DFT results

Formula  Space group  Theory  Superconducting temperature at other mu star (0.10) [K]  Superconducting temperature at other mu star (0.16) [K]
tetragonal Ta2Si  #140  PBEsol + SOC  0.00  0.00
tetragonal Nb5Ni4P4  #87  r2SCAN  0.00  0.00
ZrRhSi  Pnma  r2SCAN  4.1  1.7
cubic ThMg2  #227  r2SCAN  2.3  1.2
orthorhombic Ca2MgPt2  #71  r2SCAN  0.00  0.00
tetragonal Sc4SbTe3  #139  PBEsol + SOC  1.5  0.45
hexagonal Mg3Pd  #185  r2SCAN  0.19  0.00
monoclinic Ni3PdSi4  #11  r2SCAN  0.00  0.00